{"compound": "orthorhombic Pd₅AgAu₆", "space_group": "Cmmm, #65", "method": "r²SCAN", "remark": "metallic, and in good metals electrons carry most of the heat", "Pugh ratio (K/G)": 4.08, "longitudinal elastic wave velocity (v_l) [km s⁻¹]": 3.74, "sound velocity v_T (shear mode) [km s⁻¹]": 1.61, "mean acoustic wave velocity [km s⁻¹]": 1.81, "characteristic Debye temperature Θ [K]": 213, "κ_L,min [W/(m·K)]": 0.60}
{"compound": "Cs2NaVO4", "space_group": "P21/m", "method": "r²SCAN", "Pugh ratio (K/G)": 2.18, "longitudinal elastic wave velocity (v_l) [km s⁻¹]": 3.66, "sound velocity v_T (shear mode) [km s⁻¹]": 1.95, "mean acoustic wave velocity [km s⁻¹]": 2.18, "characteristic Debye temperature Θ [K]": 242, "κ_L,min [W/(m·K)]": 0.58}
{"compound": "tetragonal Sc₄Zr₅", "space_group": "I4/mmm, #139", "method": "r²SCAN", "remark": "metallic, and in good metals electrons carry most of the heat", "Pugh ratio (K/G)": 2.17, "longitudinal elastic wave velocity (v_l) [km s⁻¹]": 4.80, "sound velocity v_T (shear mode) [km s⁻¹]": 2.57, "mean acoustic wave velocity [km s⁻¹]": 2.87, "characteristic Debye temperature Θ [K]": 297, "κ_L,min [W/(m·K)]": 0.67}
{"compound": "monoclinic Pd₄Pt₅Zn₂", "space_group": "C2/m, #12", "method": "r²SCAN", "remark": "metallic, and in good metals electrons carry most of the heat", "Pugh ratio (K/G)": 3.72, "longitudinal elastic wave velocity (v_l) [km s⁻¹]": 4.29, "sound velocity v_T (shear mode) [km s⁻¹]": 1.91, "mean acoustic wave velocity [km s⁻¹]": 2.15, "characteristic Debye temperature Θ [K]": 261, "κ_L,min [W/(m·K)]": 0.75}
{"compound": "tetragonal Ba₂ZnF₆", "space_group": "I4/mmm, #139", "method": "r²SCAN", "Pugh ratio (K/G)": 2.21, "longitudinal elastic wave velocity (v_l) [km s⁻¹]": 4.41, "sound velocity v_T (shear mode) [km s⁻¹]": 2.34, "mean acoustic wave velocity [km s⁻¹]": 2.62, "characteristic Debye temperature Θ [K]": 315, "κ_L,min [W/(m·K)]": 0.83}
{"compound": "tetragonal Pt₂NiSn", "space_group": "P4/mmm, #123", "method": "r²SCAN", "remark": "metallic, and in good metals electrons carry most of the heat", "Pugh ratio (K/G)": 2.61, "longitudinal elastic wave velocity (v_l) [km s⁻¹]": 4.48, "sound velocity v_T (shear mode) [km s⁻¹]": 2.26, "mean acoustic wave velocity [km s⁻¹]": 2.53, "characteristic Debye temperature Θ [K]": 304, "κ_L,min [W/(m·K)]": 0.82}
{"compound": "Y3ZnTe2", "space_group": "Immm", "method": "r2SCAN+rVV10", "remark": "metallic, and in good metals electrons carry most of the heat", "Pugh ratio (K/G)": 1.84, "longitudinal elastic wave velocity (v_l) [km s⁻¹]": 4.31, "sound velocity v_T (shear mode) [km s⁻¹]": 2.42, "mean acoustic wave velocity [km s⁻¹]": 2.69, "characteristic Debye temperature Θ [K]": 265, "κ_L,min [W/(m·K)]": 0.56}
{"compound": "orthorhombic MoPd₄Au", "space_group": "Pmmm, #47", "method": "r²SCAN", "remark": "metallic, and in good metals electrons carry most of the heat", "Pugh ratio (K/G)": 2.69, "longitudinal elastic wave velocity (v_l) [km s⁻¹]": 4.80, "sound velocity v_T (shear mode) [km s⁻¹]": 2.39, "mean acoustic wave velocity [km s⁻¹]": 2.69, "characteristic Debye temperature Θ [K]": 322, "κ_L,min [W/(m·K)]": 0.87}